Crystal; Symmetry; Functional; Result
SrMg2Ag4Zn; R-3m; r²SCAN; "imaginary part of the dielectric constant due to interband transitions at 3 eV 5.7; imaginary part of the dielectric constant due to interband transitions at 5 eV 2.9"
ZnMn2Se4; Fd-3m; r²SCAN; "imaginary part of the dielectric constant due to interband transitions at 3 eV 5.2; imaginary part of the dielectric constant due to interband transitions at 5 eV 5.3"
Au5AlSn2; C2/m; r²SCAN; "imaginary part of the dielectric constant due to interband transitions at 3 eV 8.4; imaginary part of the dielectric constant due to interband transitions at 5 eV 4.4"
BaSc2Sn2O; P4/mmm; r²SCAN; "imaginary part of the dielectric constant due to interband transitions at 0.5 eV 11; imaginary part of the dielectric constant due to interband transitions at 0.75 eV 9.3; imaginary part of the dielectric constant due to interband transitions at 1 eV 12; imaginary part of the dielectric constant due to interband transitions at 1.25 eV 12; imaginary part of the dielectric constant due to interband transitions at 1.5 eV 11; imaginary part of the dielectric constant due to interband transitions at 2 eV 12"
NbPt12Al3; P4/mmm; r²SCAN; "imaginary part of the dielectric constant due to interband transitions at 3 eV 20; imaginary part of the dielectric constant due to interband transitions at 5 eV 6.4"
LaNi4As3; P4/mmm; r²SCAN; "imaginary part of the dielectric constant due to interband transitions at 3 eV 8.8; imaginary part of the dielectric constant due to interband transitions at 5 eV 8.3"
CeMgGa; P-62m; r²SCAN; "imaginary part of the dielectric constant due to interband transitions at 0.5 eV 32; imaginary part of the dielectric constant due to interband transitions at 0.75 eV 36; imaginary part of the dielectric constant due to interband transitions at 1 eV 37; imaginary part of the dielectric constant due to interband transitions at 1.25 eV 39; imaginary part of the dielectric constant due to interband transitions at 1.5 eV 37; imaginary part of the dielectric constant due to interband transitions at 2 eV 26"
FeNi2PtN; P4/mmm; r²SCAN; "imaginary part of the dielectric constant due to interband transitions at 3 eV 11; imaginary part of the dielectric constant due to interband transitions at 5 eV 9.0"
CaMg2In; F-43m; r²SCAN; "imaginary part of the dielectric constant due to interband transitions at 0.5 eV 0.00; imaginary part of the dielectric constant due to interband transitions at 0.75 eV 3.5; imaginary part of the dielectric constant due to interband transitions at 1 eV 21; imaginary part of the dielectric constant due to interband transitions at 1.25 eV 39; imaginary part of the dielectric constant due to interband transitions at 1.5 eV 51; imaginary part of the dielectric constant due to interband transitions at 2 eV 26"
MoFe2Pt; I-4m2; r²SCAN; "imaginary part of the dielectric constant due to interband transitions at 0.5 eV 71; imaginary part of the dielectric constant due to interband transitions at 0.75 eV 51; imaginary part of the dielectric constant due to interband transitions at 1 eV 43; imaginary part of the dielectric constant due to interband transitions at 1.25 eV 37; imaginary part of the dielectric constant due to interband transitions at 1.5 eV 33; imaginary part of the dielectric constant due to interband transitions at 2 eV 32"
Zr4GaC2As; P-6m2; r²SCAN; "imaginary part of the dielectric constant due to interband transitions at 3 eV 13; imaginary part of the dielectric constant due to interband transitions at 5 eV 8.7"
Ta6CN2; P-31m; r²SCAN; "imaginary part of the dielectric constant due to interband transitions at 0.5 eV 22; imaginary part of the dielectric constant due to interband transitions at 0.75 eV 20; imaginary part of the dielectric constant due to interband transitions at 1 eV 26; imaginary part of the dielectric constant due to interband transitions at 1.25 eV 28; imaginary part of the dielectric constant due to interband transitions at 1.5 eV 28; imaginary part of the dielectric constant due to interband transitions at 2 eV 23"